Simulation summary

Calculations on SnPAs2 [R3m] with r²SCAN+rVV10 yield a bulk elastic modulus of 36 GPa.
With SevenNet-0 (machine-learned potential), we obtain for Cs2PuO2Br4 [C2/m] a bulk elastic modulus of 7 GPa.